Simulation summary

4H-SiC with SiO2 films on its polar faces, C atom (bonded to 1 C at 1.52 Å and 3 Si at 1.97 to 1.98 Å; 1.6 Å from the defect's centre; 5.9 Å into the 4H-SiC from the interface at the C face (000-1) of 4H-SiC) at a Si vacancy (charge +2; 6.4 Å into the 4H-SiC from the interface at the C face (000-1) of 4H-SiC) in a stack | HSE (remark: one small model of the interface; atoms move off their sites) | ground-state C partial charge from intrinsic atomic orbitals: -0.72 e